First-principles data

Li<sub>2</sub>PdO<sub>2</sub> (lithium palladium oxide) [Immm, #71]; AMSET without the carriers' screening of phonons (r²SCAN's bands fitted to HSE06's, with spin-orbit coupling); μ<sub>h</sub> (AMSET, 600 K): 4 cm²/Vs; maximum p-type power factor at 600 K from AMSET: 9.7 μW/(cm K²); thermoelectric power from AMSET for 10¹⁹ holes/cm³ at 600 K: 545 μV K⁻¹; figure of merit zT at 600 K and optimal hole doping, using an assumed value of κ<sub>l</sub>: 0.46; second-best-axis μ<sub>p</sub> at 600 K computed with AMSET: 3 cm²/Vs; Fröhlich scattering rate for holes in the pristine material at 600 K: 245.3 per ps
Si<sub>2</sub>TeSe<sub>2</sub> [Cc, #9]; AMSET without the carriers' screening of phonons (r²SCAN's bands fitted to HSE06's, with spin-orbit coupling); μ<sub>h</sub> (AMSET, 600 K): 6 cm²/Vs; maximum p-type power factor at 600 K from AMSET: 6.4 μW/(cm K²); thermoelectric power from AMSET for 10¹⁹ holes/cm³ at 600 K: 454 μV K⁻¹; figure of merit zT at 600 K and optimal hole doping, using an assumed value of κ<sub>l</sub>: 0.32; second-best-axis μ<sub>p</sub> at 600 K computed with AMSET: 8 cm²/Vs; Fröhlich scattering rate for holes in the pristine material at 600 K: 173.4 per ps
ZrGeTe<sub>4</sub> [Cmc2<sub>1</sub>, #36]; AMSET without the carriers' screening of phonons (r²SCAN's bands fitted to HSE06's, with spin-orbit coupling); μ<sub>h</sub> (AMSET, 600 K): 63 cm²/Vs; maximum p-type power factor at 600 K from AMSET: 16.3 μW/(cm K²); thermoelectric power from AMSET for 10¹⁹ holes/cm³ at 600 K: 305 μV K⁻¹; figure of merit zT at 600 K and optimal hole doping, using an assumed value of κ<sub>l</sub>: 0.52; second-best-axis μ<sub>p</sub> at 600 K computed with AMSET: 69 cm²/Vs; Fröhlich scattering rate for holes in the pristine material at 600 K: 49.9 per ps
Ga<sub>4</sub>GeAs<sub>2</sub>Se [I-42m, #121]; AMSET without the carriers' screening of phonons (r²SCAN's bands fitted to HSE06's, with spin-orbit coupling); μ<sub>h</sub> (AMSET, 600 K): 71 cm²/Vs; maximum p-type power factor at 600 K from AMSET: 41.1 μW/(cm K²); thermoelectric power from AMSET for 10¹⁹ holes/cm³ at 600 K: 393 μV K⁻¹; figure of merit zT at 600 K and optimal hole doping, using an assumed value of κ<sub>l</sub>: 1.04; second-best-axis μ<sub>p</sub> at 600 K computed with AMSET: 69 cm²/Vs; Fröhlich scattering rate for holes in the pristine material at 600 K: 41.9 per ps